First-principles data

CoPt3 intermetallic (Pmmm), (110) surface, 6.6 Å film by vdW-DF → calculated E_gap 0.00 eV
La5FeAg2 (Pbam) by HISS → calculated E_gap 0.00 eV
La2Ni2Zn (Immm) by HSE12s+SOC → calculated E_gap 0.00 eV
Zr2In intermetallic (C2/m), (001) surface, 6.9 Å film by HSE06 hybrid DFT → calculated E_gap 0.00 eV